Calculated properties

With PBEsol (partly with r²SCAN force constants) + T-matrix and Boltzmann transport, we obtain for Fe on Si's site in β-Si3N4 (P63/m) (charge -2, 4 unpaired electrons, no free-carrier scattering, 1e20 defects/cm³) (remark: the same calculation in r2SCAN missed its lab check on dopants that give free carriers; leaves out scattering by the defect's spin or reorientation; this method makes the pure crystal's conductivity far too high; sensitive to a small gap between the defect's levels) a mean phonon-defect scattering rate τ⁻¹ at 2 THz from the mass perturbation VM alone of 0.17 ns⁻¹, a mean phonon-defect scattering rate τ⁻¹ at 3 THz from the mass perturbation VM alone of 1.2 ns⁻¹, a mean phonon-defect scattering rate τ⁻¹ at 4 THz from the mass perturbation VM alone of 3.2 ns⁻¹, a mean phonon-defect scattering rate τ⁻¹ at 6 THz from the mass perturbation VM alone of 32 ns⁻¹, a mean phonon-defect scattering rate τ⁻¹ at 8 THz from the mass perturbation VM alone of 38 ns⁻¹ and a mean phonon-defect scattering rate τ⁻¹ at 12 THz from the mass perturbation VM alone of 33 ns⁻¹.

With PBEsol (partly with r²SCAN force constants) + T-matrix and Boltzmann transport, we obtain for Li incorporated on the Si sublattice in 3C-silicon carbide (F-43m) (neutral defect with 3 unpaired electrons, concentration 1 × 10²⁰ cm⁻³) (remark: the same calculation in r2SCAN missed its lab check; leaves out scattering by the defect's spin or reorientation; the change in the bonds probably reaches beyond the atoms calculated; from a small supercell, whose images affect the defect strongly) a mean phonon-defect scattering rate τ⁻¹ at 2 THz from the mass perturbation VM alone of 0.041 ns⁻¹, a mean phonon-defect scattering rate τ⁻¹ at 3 THz from the mass perturbation VM alone of 0.21 ns⁻¹, a mean phonon-defect scattering rate τ⁻¹ at 4 THz from the mass perturbation VM alone of 0.67 ns⁻¹, a mean phonon-defect scattering rate τ⁻¹ at 6 THz from the mass perturbation VM alone of 3.5 ns⁻¹, a mean phonon-defect scattering rate τ⁻¹ at 8 THz from the mass perturbation VM alone of 14 ns⁻¹ and a mean phonon-defect scattering rate τ⁻¹ at 12 THz from the mass perturbation VM alone of 84 ns⁻¹.

Calculations on In incorporated on the B sublattice in cubic boron arsenide (F-43m) (charge state 0, 1×10²⁰ defects per cm³) with HSE06 (partly with r²SCAN force constants) + T-matrix and Boltzmann transport (remark: the same calculation in r2SCAN missed its lab check; from a small supercell, whose images affect the defect strongly) yield a mean phonon-defect scattering rate τ⁻¹ at 1.5 THz from the mass perturbation VM alone of 0.52 ns⁻¹, a mean phonon-defect scattering rate τ⁻¹ at 2 THz from the mass perturbation VM alone of 2.1 ns⁻¹, a mean phonon-defect scattering rate τ⁻¹ at 3 THz from the mass perturbation VM alone of 28 ns⁻¹, a mean phonon-defect scattering rate τ⁻¹ at 4 THz from the mass perturbation VM alone of 130 ns⁻¹, a mean phonon-defect scattering rate τ⁻¹ at 6 THz from the mass perturbation VM alone of 36 ns⁻¹ and a mean phonon-defect scattering rate τ⁻¹ at 8 THz from the mass perturbation VM alone of 43 ns⁻¹.

With HSE06 (partly with r²SCAN force constants) + T-matrix and Boltzmann transport, we obtain for Cr incorporated on the Ga sublattice in hexagonal gallium nitride (defect density 1e20 cm-3, +1 charge state, 2 unpaired spins, electron-phonon scattering not included) (remark: the same calculation in r2SCAN missed its lab check on dopants that give free carriers; leaves out scattering by the defect's spin or reorientation; the change in the bonds probably reaches beyond the atoms calculated; from a small supercell, whose images affect the defect strongly) a mean phonon-defect scattering rate τ⁻¹ at 1 THz from the mass perturbation VM alone of 0.0028 ns⁻¹, a mean phonon-defect scattering rate τ⁻¹ at 1.5 THz from the mass perturbation VM alone of 0.014 ns⁻¹, a mean phonon-defect scattering rate τ⁻¹ at 2 THz from the mass perturbation VM alone of 0.046 ns⁻¹, a mean phonon-defect scattering rate τ⁻¹ at 3 THz from the mass perturbation VM alone of 0.26 ns⁻¹, a mean phonon-defect scattering rate τ⁻¹ at 4 THz from the mass perturbation VM alone of 1.2 ns⁻¹ and a mean phonon-defect scattering rate τ⁻¹ at 6 THz from the mass perturbation VM alone of 9.6 ns⁻¹.

Calculations on Si on Ga's site in alpha-Ga2O3 (R-3c) (charge +1, no free-carrier scattering, 1e20 defects/cm³) with PBEsol (partly with r²SCAN force constants) + T-matrix and Boltzmann transport (remark: the same calculation in r2SCAN missed its lab check on dopants that give free carriers) yield a mean phonon-defect scattering rate τ⁻¹ at 1.5 THz from the mass perturbation VM alone of 0.094 ns⁻¹, a mean phonon-defect scattering rate τ⁻¹ at 2 THz from the mass perturbation VM alone of 0.30 ns⁻¹, a mean phonon-defect scattering rate τ⁻¹ at 3 THz from the mass perturbation VM alone of 1.8 ns⁻¹, a mean phonon-defect scattering rate τ⁻¹ at 4 THz from the mass perturbation VM alone of 9.1 ns⁻¹, a mean phonon-defect scattering rate τ⁻¹ at 6 THz from the mass perturbation VM alone of 32 ns⁻¹ and a mean phonon-defect scattering rate τ⁻¹ at 8 THz from the mass perturbation VM alone of 39 ns⁻¹.

With PBEsol (partly with r²SCAN force constants) + T-matrix and Boltzmann transport, we obtain for an O substitutional in diamond (carbon) (charge state -2, free-carrier scattering neglected, defect concentration 1 × 10²⁰ cm⁻³) (remark: the same calculation in r2SCAN missed its lab check on dopants that give free carriers; from a small supercell, whose images affect the defect strongly) a mean phonon-defect scattering rate τ⁻¹ at 4 THz from the mass perturbation VM alone of 0.0051 ns⁻¹, a mean phonon-defect scattering rate τ⁻¹ at 6 THz from the mass perturbation VM alone of 0.028 ns⁻¹, a mean phonon-defect scattering rate τ⁻¹ at 8 THz from the mass perturbation VM alone of 0.097 ns⁻¹, a mean phonon-defect scattering rate τ⁻¹ at 12 THz from the mass perturbation VM alone of 0.71 ns⁻¹, a mean phonon-defect scattering rate τ⁻¹ at 16 THz from the mass perturbation VM alone of 4.5 ns⁻¹ and a mean phonon-defect scattering rate τ⁻¹ at 24 THz from the mass perturbation VM alone of 9.6 ns⁻¹.

Calculations on Mg on In's site in zinc-blende InAs (F-43m) (charge -1, no free-carrier scattering, 1e20 defects/cm³) with HSE06 (partly with r²SCAN force constants) + T-matrix and Boltzmann transport (remark: the same calculation in r2SCAN missed its lab check on dopants that give free carriers; the change in the bonds probably reaches beyond the atoms calculated) yield a mean phonon-defect scattering rate τ⁻¹ at 0.5 THz from the mass perturbation VM alone of 0.033 ns⁻¹, a mean phonon-defect scattering rate τ⁻¹ at 1 THz from the mass perturbation VM alone of 0.65 ns⁻¹, a mean phonon-defect scattering rate τ⁻¹ at 1.5 THz from the mass perturbation VM alone of 6.1 ns⁻¹ and a mean phonon-defect scattering rate τ⁻¹ at 2 THz from the mass perturbation VM alone of 39 ns⁻¹.

Calculations on Se incorporated on the O sublattice in wurtzite zinc oxide (charge state 0, 1×10²⁰ defects per cm³) with HSE06 (partly with r²SCAN force constants) + T-matrix and Boltzmann transport (remark: the same calculation in r2SCAN missed its lab check) yield a mean phonon-defect scattering rate τ⁻¹ at 1.5 THz from the mass perturbation VM alone of 0.84 ns⁻¹, a mean phonon-defect scattering rate τ⁻¹ at 2 THz from the mass perturbation VM alone of 3.2 ns⁻¹, a mean phonon-defect scattering rate τ⁻¹ at 3 THz from the mass perturbation VM alone of 19 ns⁻¹ and a mean phonon-defect scattering rate τ⁻¹ at 4 THz from the mass perturbation VM alone of 11 ns⁻¹.

With HSE06 (partly with r²SCAN force constants) + T-matrix and Boltzmann transport, we obtain for C incorporated on the Ga sublattice in zinc-blende gallium arsenide (charge state -1, free-carrier scattering neglected, defect concentration 1 × 10²⁰ cm⁻³) (remark: the same calculation in r2SCAN missed its lab check on dopants that give free carriers; from a small supercell, whose images affect the defect strongly; the force constants are rough) a mean phonon-defect scattering rate τ⁻¹ at 0.5 THz from the mass perturbation VM alone of 0.0070 ns⁻¹, a mean phonon-defect scattering rate τ⁻¹ at 1 THz from the mass perturbation VM alone of 0.12 ns⁻¹, a mean phonon-defect scattering rate τ⁻¹ at 1.5 THz from the mass perturbation VM alone of 0.73 ns⁻¹, a mean phonon-defect scattering rate τ⁻¹ at 2 THz from the mass perturbation VM alone of 4.0 ns⁻¹, a mean phonon-defect scattering rate τ⁻¹ at 3 THz from the mass perturbation VM alone of 35 ns⁻¹ and a mean phonon-defect scattering rate τ⁻¹ at 4 THz from the mass perturbation VM alone of 13 ns⁻¹.

With HSE06 (partly with r²SCAN force constants) + T-matrix and Boltzmann transport, we obtain for a Hf substitutional in diamond cubic silicon (1 x 10^20 uncharged defects per cm³, hafnium relaxed away from the ideal site) (remark: the same calculation in r2SCAN missed its lab check; from a small supercell, whose images affect the defect strongly) a mean phonon-defect scattering rate τ⁻¹ at 1 THz from the mass perturbation VM alone of 0.99 ns⁻¹, a mean phonon-defect scattering rate τ⁻¹ at 1.5 THz from the mass perturbation VM alone of 8.4 ns⁻¹, a mean phonon-defect scattering rate τ⁻¹ at 2 THz from the mass perturbation VM alone of 80 ns⁻¹, a mean phonon-defect scattering rate τ⁻¹ at 3 THz from the mass perturbation VM alone of 190 ns⁻¹, a mean phonon-defect scattering rate τ⁻¹ at 4 THz from the mass perturbation VM alone of 78 ns⁻¹ and a mean phonon-defect scattering rate τ⁻¹ at 6 THz from the mass perturbation VM alone of 72 ns⁻¹.

With PBEsol (partly with r²SCAN force constants) + T-matrix and Boltzmann transport, we obtain for C incorporated on the B sublattice in zinc-blende boron phosphide (F-43m) (charge state +1, free-carrier scattering neglected, defect concentration 1 × 10²⁰ cm⁻³) (remark: the same calculation in r2SCAN missed its lab check on dopants that give free carriers) a mean phonon-defect scattering rate τ⁻¹ at 1.5 THz from the mass perturbation VM alone of 5.7e-05 ns⁻¹, a mean phonon-defect scattering rate τ⁻¹ at 2 THz from the mass perturbation VM alone of 0.00018 ns⁻¹, a mean phonon-defect scattering rate τ⁻¹ at 3 THz from the mass perturbation VM alone of 0.00098 ns⁻¹, a mean phonon-defect scattering rate τ⁻¹ at 4 THz from the mass perturbation VM alone of 0.0034 ns⁻¹, a mean phonon-defect scattering rate τ⁻¹ at 6 THz from the mass perturbation VM alone of 0.029 ns⁻¹ and a mean phonon-defect scattering rate τ⁻¹ at 8 THz from the mass perturbation VM alone of 0.10 ns⁻¹.

With HSE06 (partly with r²SCAN force constants) + T-matrix and Boltzmann transport, we obtain for C incorporated on the O sublattice in monoclinic hafnium oxide (3-fold O site, q = +4, relaxed to an off-site C_i–V_O-like geometry, no phonon–carrier scattering, defect density 1e20 cm⁻³) (remark: the same calculation in r2SCAN missed its lab check on dopants that give free carriers; the host's anharmonic force constants fit less well than usual) a mean phonon-defect scattering rate τ⁻¹ at 1.5 THz from the mass perturbation VM alone of 0.00057 ns⁻¹, a mean phonon-defect scattering rate τ⁻¹ at 2 THz from the mass perturbation VM alone of 0.0017 ns⁻¹, a mean phonon-defect scattering rate τ⁻¹ at 3 THz from the mass perturbation VM alone of 0.0084 ns⁻¹, a mean phonon-defect scattering rate τ⁻¹ at 4 THz from the mass perturbation VM alone of 0.054 ns⁻¹, a mean phonon-defect scattering rate τ⁻¹ at 6 THz from the mass perturbation VM alone of 0.97 ns⁻¹ and a mean phonon-defect scattering rate τ⁻¹ at 8 THz from the mass perturbation VM alone of 14 ns⁻¹.

With HSE06 (partly with r²SCAN force constants) + T-matrix and Boltzmann transport, we obtain for H incorporated on the N sublattice in cubic boron nitride (charge state +2, free-carrier scattering neglected, defect concentration 1 × 10²⁰ cm⁻³) (remark: the same calculation in r2SCAN missed its lab check on dopants that give free carriers; from a small supercell, whose images affect the defect strongly; rough, as a distortion around the defect is nearly unstable) a mean phonon-defect scattering rate τ⁻¹ at 3 THz from the mass perturbation VM alone of 0.022 ns⁻¹, a mean phonon-defect scattering rate τ⁻¹ at 4 THz from the mass perturbation VM alone of 0.068 ns⁻¹, a mean phonon-defect scattering rate τ⁻¹ at 6 THz from the mass perturbation VM alone of 0.33 ns⁻¹, a mean phonon-defect scattering rate τ⁻¹ at 8 THz from the mass perturbation VM alone of 1.0 ns⁻¹, a mean phonon-defect scattering rate τ⁻¹ at 12 THz from the mass perturbation VM alone of 4.4 ns⁻¹ and a mean phonon-defect scattering rate τ⁻¹ at 16 THz from the mass perturbation VM alone of 16 ns⁻¹.

With r²SCAN + T-matrix and Boltzmann transport, we obtain for Ti on Al's site in wurtzite AlN (P63mc) (neutral, 1 unpaired electron, 1e20 defects/cm³) (remark: this method missed its lab check; leaves out scattering by the defect's spin or reorientation) a mean phonon-defect scattering rate τ⁻¹ at 2 THz from the mass perturbation VM alone of 0.073 ns⁻¹, a mean phonon-defect scattering rate τ⁻¹ at 3 THz from the mass perturbation VM alone of 0.43 ns⁻¹, a mean phonon-defect scattering rate τ⁻¹ at 4 THz from the mass perturbation VM alone of 1.7 ns⁻¹, a mean phonon-defect scattering rate τ⁻¹ at 6 THz from the mass perturbation VM alone of 21 ns⁻¹, a mean phonon-defect scattering rate τ⁻¹ at 8 THz from the mass perturbation VM alone of 42 ns⁻¹ and a mean phonon-defect scattering rate τ⁻¹ at 12 THz from the mass perturbation VM alone of 32 ns⁻¹.

Calculations on Mg incorporated on the Si sublattice in zinc-blende Ge0.5Si0.5 (ordered cell, defect charge -2, defect density 1e20 cm⁻³, scattering by free carriers not included) with HSE06 (partly with r²SCAN force constants) + T-matrix and Boltzmann transport (remark: the same calculation in r2SCAN missed its lab check on dopants that give free carriers; the change in the bonds probably reaches beyond the atoms calculated; the real, disordered material conducts heat much less well) yield a mean phonon-defect scattering rate τ⁻¹ at 0.5 THz from the mass perturbation VM alone of 2.5e-05 ns⁻¹, a mean phonon-defect scattering rate τ⁻¹ at 1 THz from the mass perturbation VM alone of 0.00043 ns⁻¹, a mean phonon-defect scattering rate τ⁻¹ at 1.5 THz from the mass perturbation VM alone of 0.0024 ns⁻¹, a mean phonon-defect scattering rate τ⁻¹ at 2 THz from the mass perturbation VM alone of 0.0097 ns⁻¹, a mean phonon-defect scattering rate τ⁻¹ at 3 THz from the mass perturbation VM alone of 0.12 ns⁻¹ and a mean phonon-defect scattering rate τ⁻¹ at 4 THz from the mass perturbation VM alone of 0.15 ns⁻¹.

Calculations on Gd incorporated on the In sublattice in zinc-blende indium phosphide (charge state 0, 1×10²⁰ defects per cm³) with r²SCAN + T-matrix and Boltzmann transport (remark: this method missed its lab check) yield a mean phonon-defect scattering rate τ⁻¹ at 0.5 THz from the mass perturbation VM alone of 0.0075 ns⁻¹, a mean phonon-defect scattering rate τ⁻¹ at 1 THz from the mass perturbation VM alone of 0.20 ns⁻¹, a mean phonon-defect scattering rate τ⁻¹ at 1.5 THz from the mass perturbation VM alone of 3.7 ns⁻¹, a mean phonon-defect scattering rate τ⁻¹ at 2 THz from the mass perturbation VM alone of 12 ns⁻¹ and a mean phonon-defect scattering rate τ⁻¹ at 3 THz from the mass perturbation VM alone of 6.8 ns⁻¹.